Simulation summary

## monoclinic hafnium oxide in P2₁/c, No. 14, point defect N_{O}, O site with 3 Hf ligands, mean bond length 2.08 Å, net spin moment 0 μB when the charge is +5 and 1 μB when it is +4
HISS results
remark: it has rearranged away from the named sites; an unsure charge correction; such values missed their lab check
luminescence band width at 0 K for capture of an electron by the defect with charge +5: 0.62 eV

## 4H-silicon carbide, Hᵢ–Hᵢ, total spin moment of 1 μB in the -1 charge state and 0 μB in the -2 charge state
HSE06 results
remark: one charge is never the lowest (negative U); the pair isn't bound at some charges; such values missed their lab check
luminescence band width at 0 K for capture of an electron by the defect with charge -1: 0.56 eV

## beta-Si3N4 in P63/m, Fe on Si's site, net spin 5 μB at charge -1 and 4 μB at charge -2
HISS results
remark: such values missed their lab check
luminescence band width at 0 K for capture of an electron by the defect with charge -1: 0.60 eV
FWHM at 0 K of the luminescence from hole capture by a centre of charge -2: 0.61 eV

## diamond cubic silicon in Fd3̄m, No. 227, Te_{Si}–Au_{Si}, total spin moment of 2 μB in the +1 charge state and 1 μB in the 0 charge state
DD-r2SCAN results
remark: the spin is unsure; such values missed their lab check
luminescence band width at 0 K for capture of an electron by the defect with charge +1: 0.11 eV
FWHM at 0 K of the luminescence from hole capture by a centre of charge 0: 0.11 eV

## alpha-quartz silica, point defect Re_{Si}, total spin moment of 2 μB in the +1 charge state and 1 μB in the 0 charge state
HISS results
remark: such values missed their lab check
luminescence band width at 0 K for capture of an electron by the defect with charge +1: 0.57 eV
FWHM at 0 K of the luminescence from hole capture by a centre of charge 0: 0.60 eV

## alpha-gallium nitride, point defect Va_{Ga}, total spin moment of 1 μB in the -2 charge state and 0 μB in the -3 charge state
DD-r2SCAN results
remark: such values missed their lab check
FWHM at 0 K of the luminescence from hole capture by a centre of charge -3: 0.39 eV

## beta-gallium oxide in C2/m, No. 12, point defect Hg_{Ga}, Ga site with 6 O ligands, mean bond length 2.00 Å, net spin moment 1 μB when the charge is 0 and 0 μB when it is -1
r2SCAN results
remark: such values missed their lab check
luminescence band width at 0 K for capture of an electron by the defect with charge 0: 0.47 eV

## sapphire (alumina), point defect P_{O}, total spin moment of 1 μB in the +4 charge state and 0 μB in the +3 charge state
DD-r2SCAN results
remark: it has rearranged away from the named sites; an unsure charge correction; such values missed their lab check
luminescence band width at 0 K for capture of an electron by the defect with charge +4: 0.71 eV
FWHM at 0 K of the luminescence from hole capture by a centre of charge +3: 0.72 eV